Calculated properties

formula, symmetry, case, method, remark, result
vitreous HfSiO₄, -, "reaction Si-O + NH3 → Si-NH2 + H-O of one molecule with one Si-O bond, in the final state of the reaction at Si in 4-fold O coordination, cleaving a typical 1.62 Å bond to O that linked 2 Si at an angle of 133°", r2SCAN+rVV10, a learned potential made the glass; other bonds change too; the search may have missed a lower form, Si(attacked)–O(leaving) distance 3.32 Å; distance of the molecule's nitrogen atom from the attacked silicon atom 1.81 Å; separation between the incoming molecule's N and the transferred H 2.53 Å; d(O_leaving–H_transferred) 0.98 Å
attack of HF₂⁻(aq) that breaks the Sn–O bond of SnF₃-OSi(OH)₃ (a cluster representing tin silicate), -, "1 M etchant, 3 more waters treated explicitly, bond from the metal to the incoming group forms first", PBE0-D3(BJ)/SMD//B3LYP-D4, "this method missed its lab check; includes the metal's uptake of water; the metal may hold too few waters; forms with a further bridge, which can be much lower, were left out", "ΔG of INT3 vs. separated reactants (bond intact, new ligand other than H2O on the metal, 25 °C) -149.4 kJ mol⁻¹; Gibbs free energy of the fourth transition state (Sn-O bond cleavage) relative to the separated reactants at 25 °C -88.8 kJ mol⁻¹; Gibbs free energy of the product complex relative to the separated reactants at 25 °C -157.6 kJ mol⁻¹"
vitreous SnO₂, -, "reaction Sn-O + CH3OH → Sn-OCH3 + H-O of one molecule with one Sn-O bond, for one 1.92 Å Sn–O bond chosen for its low-energy transition state, attacked Sn coordinated by 6 O, leaving O by 2 Sn, Sn–O–Sn angle 140°", transition-state theory on r2SCAN+rVV10, "not checked against measurements; a learned potential made the glass; other bonds change too; the search is unsure in glasses with a metal; rough, as the saddle's unstable mode wasn't resolved; the attacked bond doesn't fully break; no tunnelling or back reaction", log10 of the number of reactions per bond per second at 400 °C when equilibrated with the gas at 1 bar -6.6; log10 of the number of reactions per bond per second at 900 °C when equilibrated with the gas at 1 bar -2.8
"electron-impact ionization of the gaseous pyridine adduct of WCl₅ yielding the pyridine cation, neutral WCl₅ and 2 electrons", -, py: pyridine, PBE0-D3(BJ)//ωB97X-D3(BJ), not checked against measurements, minimum energy thermochemically required for the reaction at 0 K 10.25 eV
pristine Mo(110) slab, -, "band of the skeletal bend at CH bonded to two C and three Mo (the highest in wavenumber of 5 such; one mode per cell) at the reacting site after the step Pt(MeCp)Me3 → Pt(MeCp)Me2* + Me*, simulation cell of 1.1 nm²", PBEsol, "not checked against measurements; other bonds also changed, which the equation doesn't show; the product may have lower forms", absolute IR intensity A per cell (E-field perpendicular to the surface) 0.9 km/mol
complex of one oxygen vacancy and 2 fluorine atoms near the interface of HfO₂ on GaN(0001), -, "amorphous HfO₂ on GaN(0001) (Ga face), interface no. 1, 0.8 Å from the interface into the HfO₂", HSE06, one site in one model; includes a wider rearrangement of the stack; not checked against measurements, binding energy (positive if bound) relative to 2 separate atoms of interstitial F 4.2 Å into the amorphous HfO2 (Fermi level at the CBM of GaN) 0.69 eV
the reaction AlH(CH3)2* → Al(CH3)2* + H* on Al-terminated RuAl(100) precovered with 2.5 (EtCp) per nm², -, 1.61 nm² cell, optB88-vdW//rev-vdW-DF2, "the same calculation in rev-vdW-DF2 missed its lab check on clean surfaces' barriers; the layer rearranges into a higher form than its reference, and a lower one may exist; an adsorbed state may be short-lived; the search may have missed a lower arrangement of the layer", reverse activation barrier from the separately adsorbed products 0.49 eV
InP (F-43m) at a substitutional Pb doping level of 3.1×10²⁰ cm⁻³ (In-site dopant fraction x = 1.56%), -, "periodic dopant array, charge state q = 0, cell fixed to the undoped r2SCAN+rVV10 lattice, no SOC", LAK on r2SCAN geometries, not checked against measurements, total spin moment per impurity 0.98 μB; site-projected magnetic moment of Pb 0.16 μB; magnetic moment on the nearest neighbors of Pb 0.47 μB
"hydroxylated (101) surface of α-cristobalite SiO₂, 4.9 OH nm⁻², all single silanols", -, "reaction O-Mn(iPr-amd)* + N2H4 → O-Mn(NHNH2)* + HiPr-amd (co-reactant's ligand exchange; following O-H* + Mn(iPr-amd)2 → O-Mn(iPr-amd)* + HiPr-amd; the grafted Mn is bonded to one O and one OH of the surface; iPr-amd = N,N'-diisopropylacetamidinato), surface supercell of 1.63 nm²", r2SCAN+rVV10, -, "ZPE correction to the activation barrier, relative to the adsorbed state -0.13 eV; ΔE_ZPE of the TS with respect to the separated reactants -0.03 eV; change in the pre-reaction adsorption energy on including ZPE 0.11 eV; zero-point vibrational contribution to the energy of reaction, from isolated reactants to isolated products 0.08 eV"
solid Cr(C16H22Si2) (C16H22Si2 has SMILES C[Si](C)(c1ccccc1)[Si](C)(C)c1ccccc1), -, "molecular crystal, space group Pnma, Z = 4", rev-vdW-DF2, this method missed its lab check on differences between like compounds, zero-point energy difference (gas − solid) -3.3 kJ mol⁻¹
gaseous Ti(C5Me5)H3, -, name: trihydrido(pentamethylcyclopentadienyl)titanium, B2GP-PLYP-D3(BJ)//ωB97X-D3(BJ), not checked against measurements, vertical IP 8.53 eV; adiabatic ionization potential with rearrangement of the cation 7.33 eV; vertical electron affinity 0.32 eV; adiabatic electron affinity 0.78 eV; VDE of the anion 0.99 eV
gaseous ZnMe(hfac), -, name: (hexafluoroacetylacetonato)(methyl)zinc, binary-encounter-Bethe (BEB) theory on G0W0 levels//ωB97X-D3(BJ), not checked against measurements, total ionization cross section at an incident electron energy of 100 eV 23.3 Å²; total ionization cross section at an incident electron energy of 200 eV 21.1 Å²; total ionization cross section at an incident electron energy of 500 eV 13.9 Å²; total ionization cross section at an incident electron energy of 1000 eV 8.90 Å²
reaction Al(CH3CH(CH2)CH3)2(Me-amd)* → Al(CH3CH(CH2)CH3)2* + Me-amd* on Al/Cu-terminated η2-CuAl(001) (axes b < c < a), -, "Me-amd: N,N'-dimethylacetamidinate", harmonic transition-state theory on r2SCAN+rVV10//rev-vdW-DF2, "the same calculation in rev-vdW-DF2 missed its lab check on barriers; no saddle, as the path falls straight to the products", "log10(k_rev/s⁻¹) at 300 °C, per site at unit coverages 7.9; log10 of the probability of reaction per surface impingement from the gas at 300 °C 0.0"
NH₂/NH-terminated β-Si₃N₄(10-10) with 4.5 NH₂ nm⁻² and 4.5 NH nm⁻², -, "Cl atom (bonded to Zr; accepting an H bond from N; one of 2 alike) of intact adsorbed ZrCl4, surface coverage 0.76 nm⁻²", HSE06 ΔSCF on r2SCAN+rVV10 geometries, not checked against measurements, "EB(Cl 2p3/2) − EB(Cl 2p3/2, Cl bonded to Zr in ZrCl₄ gas) -3.31 eV"
interstitial H in amorphous Sn-Zn oxide (Sn:Zn = 1:1), -, 155-atom sample no. 4, r2SCAN + transition-state theory, a learned potential made the glass; not checked against measurements, "kinetic isotope effect for diffusion, DH/DD, at 100 °C 1.5; kinetic isotope effect for diffusion, DH/DD, at 200 °C 1.5; kinetic isotope effect for diffusion, DH/DD, at 300 °C 1.4; kinetic isotope effect for diffusion, DH/DD, at 400 °C 1.4"
"freestanding (0001)-oriented film of wurtzite GaN (P63mc, 6 cation layers thick)", -, "p(2×2), 1 extra N³⁻ on the + face and 1 N³⁻ vacancies on the − face per 35 Å² cell", r2SCAN+rVV10, not checked against measurements, "ratio of mid-film to bulk polar displacement along the bulk polar direction 97 %; modulus of the in-plane polar displacement uIP (cations relative to anions, slab centre) 0.000 Å; mid-film polar displacement δz (cations relative to anions, z toward the positive face) 0.624 Å"
non-crystalline InGaZnO₄ formed by cooling at 270 kelvin per picosecond, -, "O atom (neighbours Ga at 1.91 Å (which has 5 O), Ga at 1.91 Å (5 O), In at 2.20 Å (5 O); 3.59 Å from the defect) at an O vacancy with one H 3.6 Å away (charge -1; as H on metal; the missing O was bonded to 2 In and 1 Ga; the metals nearest to the vacant site are Zn at 1.5 Å, In at 1.9 Å, Zn at 2.1 Å, Zn at 2.6 Å and Ga at 3.0 Å)", LAK ΔSCF on r2SCAN geometries, "not checked against measurements; a learned potential made the glass; metals trap two of the electrons, and in HSE06 such forms are almost never as stable as charge +1; includes a lasting rearrangement of the glass; without the cell's charged background, about 0.2 eV higher per unit of positive charge", ΔBE(O 1s) relative to the O mean in the defect-free film -0.22 eV
the gas-phase protolysis HfCl3F + HCl → HfCl4 + HF, -, -, r2SCAN-D4//ωB97X-D3(BJ), the same calculation in ωB97M-V missed its lab check on transition metals' reaction enthalpies, ΔH_rxn at 298 K 26.5 kJ mol⁻¹
reaction Al(Me-amd)I2* → Al(Me-amd)I* + I* on Al/Cu-terminated θ-CuAl2(101), -, "Me-amd: N,N'-dimethylacetamidinate", r2SCAN+rVV10//rev-vdW-DF2, the same calculation in rev-vdW-DF2 missed its lab check; the saddle has no imaginary mode on a rigid slab, activation barrier relative to the adsorbed reactant 0.01 eV; TS energy vs. gas-phase reactant -1.93 eV
diffusion of the pair of substitutional Mg and a vacancy on Si sites along the (131) twin boundary in C54 TiSi2, -, a < b < c, RPBE, not checked against measurements, segregation energy relative to the same defect in bulk TiSi₂ (negative = favourable) -1.62 eV
a shorted capacitor of polar (Pca21) HfO2 (001) between Ti-ended TiN(111) electrodes, -, "8 cation planes thick, rock-salt TiN strained to fit the film, abrupt single-domain model, polarization counted from cubic fluorite, with 1 O added for each outermost cation at its top interface, polarized away from the top interface", r2SCAN+rVV10, not checked against measurements; includes any change in the interface's reconstruction, "oxidation energy of the stoichiometric interface (relative to O₂ at 0 K, uncorrected) -5.27 eV per O added"
Dy2O3, Ia-3, "Sr on Dy's site, on the 8a site with 6 O neighbours at a mean 2.28 Å", r2SCAN, -, "nearest-neighbour Sr–O distance, charge state 0 2.42 Å; Sr dopant offset from the lattice site at q = 0 0.04 Å"
"α-AlF₃(01-12), five-coordinated site", -, "reaction Al(OiPr)2* + F* + iPrOH(g) → Al(OiPr)3* + HF(g) at a top Al atom (originally bonded to 5 F), cell area 1.92 nm²", HSE06-D3(BJ)//r2SCAN+rVV10, not checked against measurements; a state may be metastable, ligand uptake energy (negative = exothermic) 0.74 eV
cubic Y2O3, Ia-3, "Bi on Y's site, charge -2, on the Y site with 6 O at 2.25 to 2.33 Å", r2SCAN, -, QTAIM charge of a single Y atom 4.0 Å away from the defect centre 2.20 e; QTAIM charge of a single Y atom 4.1 Å away from the defect centre 2.20 e; QTAIM charge of a single Y atom 4.6 Å away from the defect centre 2.19 e